When niobium tungsten germanide (NbWGe4) in C2/m, no. 12 is calculated with MACE-MPA-0 (machine-learned potential) (remark: without LO-TO splitting), the highest phonon wavenumber at q = 0 (without LO–TO splitting) is 230 cm-1. When the V-W-Pd compound VWPd4 in P4/mmm, no. 123 is calculated with DFT (PBEsol) (remark: without LO-TO splitting), the highest phonon wavenumber at q = 0 (without LO–TO splitting) is 281 cm-1. When the Ta-Rh-Ga compound TaRh2Ga in P4/mmm, no. 123 is calculated with PET-MAD-S 1.6 (machine-learned potential) (remark: without LO-TO splitting), the highest phonon wavenumber at q = 0 (without LO–TO splitting) is 221 cm-1. When ZrHfS3Se in C2/m, no. 12 is calculated with rVV10 (remark: without LO-TO splitting), the highest phonon wavenumber at q = 0 (without LO–TO splitting) is 316 cm-1. When Na4TlI5 in Immm is calculated with PET-MAD-S 1.6+D3(BJ) (machine-learned potential) (remark: without LO-TO splitting), the highest phonon wavenumber at q = 0 (without LO–TO splitting) is 163 cm-1. When the Hf-Zr-Sn compound HfZrSn in P-62m, no. 189 is calculated with PET-OMat-S (machine-learned potential) (remark: without LO-TO splitting), the highest phonon wavenumber at q = 0 (without LO–TO splitting) is 218 cm-1. We ran PET-OMat-S (machine-learned potential) on the Fe-Al compound Fe2Al in I41/amd, no. 141 (remark: without LO-TO splitting) and found that its highest phonon wavenumber at q = 0 (without LO–TO splitting) is 365 cm-1. We ran PET-OMat-S (machine-learned potential) on manganese iron arsenide (MnFeAs) in F-43m, no. 216 (remark: without LO-TO splitting) and found that its highest phonon wavenumber at q = 0 (without LO–TO splitting) is 281 cm-1. When Pb2MgS2Se in P3m1, no. 156 is calculated with PET-OMat-S (machine-learned potential) (remark: without LO-TO splitting), the highest phonon wavenumber at q = 0 (without LO–TO splitting) is 265 cm-1. When Pb4SnS2Se3 in Cm is calculated with DFT (PBEsol) (remark: doubtful: it relaxed to a cell whose proportions differ from the given one's by over 8%; without LO-TO splitting), the highest phonon wavenumber at q = 0 (without LO–TO splitting) is 218 cm-1. When barium silver silicide (BaAgSi) in P63/mmc, no. 194 is calculated with DFT (PBEsol) (remark: without LO-TO splitting), the highest phonon wavenumber at q = 0 (without LO–TO splitting) is 261 cm-1. We ran DFT (PBEsol) on TaNbN2 in P-6m2 (remark: without LO-TO splitting) and found that its highest phonon wavenumber at q = 0 (without LO–TO splitting) is 619 cm-1. When the Mg-Ni-Al compound MgNi2Al in P4/mmm, no. 123 is calculated with DFT (PBEsol) (remark: without LO-TO splitting), the highest phonon wavenumber at q = 0 (without LO–TO splitting) is 327 cm-1. We ran DFT (PBEsol) on the Co-Pd compound Co4Pd in P-3m1, no. 164 (remark: without LO-TO splitting) and found that its highest phonon wavenumber at q = 0 (without LO–TO splitting) is 306 cm-1. We ran DFT (PBEsol) on the Ag-Cu compound Ag6Cu in R-3m, no. 166 (remark: without LO-TO splitting) and found that its highest phonon wavenumber at q = 0 (without LO–TO splitting) is 210 cm-1. We ran PET-OMat-S (machine-learned potential) on Mg4RhNi in P4/mmm (remark: without LO-TO splitting) and found that its highest phonon wavenumber at q = 0 (without LO–TO splitting) is 310 cm-1. When the Mg-Pd-In compound Mg3Pd2In in P4/mmm, no. 123 is calculated with MACE-MPA-0 (machine-learned potential) (remark: without LO-TO splitting), the highest phonon wavenumber at q = 0 (without LO–TO splitting) is 266 cm-1. We ran SevenNet-0 (machine-learned potential) on the Ir-Ni-Zn compound Ir2Ni8Zn in C2/m, no. 12 (remark: without LO-TO splitting) and found that its highest phonon wavenumber at q = 0 (without LO–TO splitting) is 249 cm-1. When manganese gallium silicide (Mn2Ga2Si) in P-3m1, no. 164 is calculated with SevenNet-0 (machine-learned potential) (remark: without LO-TO splitting), the highest phonon wavenumber at q = 0 (without LO–TO splitting) is 310 cm-1. We ran PET-OMat-S (machine-learned potential) on BaMgSnAs2 in Cmc21 (remark: without LO-TO splitting) and found that its highest phonon wavenumber at q = 0 (without LO–TO splitting) is 254 cm-1. We ran PET-OMat-S (machine-learned potential) on NiZn13 in C2/m (remark: without LO-TO splitting) and found that its highest phonon wavenumber at q = 0 (without LO–TO splitting) is 220 cm-1. We ran MACE-MPA-0 (machine-learned potential) on Sc6Sn2O in Fm-3m (remark: without LO-TO splitting) and found that its highest phonon wavenumber at q = 0 (without LO–TO splitting) is 345 cm-1. We ran DFT (PBEsol) on the Au-Ag-In compound Au2Ag3In2 in C2/m, no. 12 (remark: without LO-TO splitting) and found that its highest phonon wavenumber at q = 0 (without LO–TO splitting) is 153 cm-1. We ran PET-OMat-S (machine-learned potential) on CdHgSSe in P3m1 (remark: without LO-TO splitting) and found that its highest phonon wavenumber at q = 0 (without LO–TO splitting) is 230 cm-1.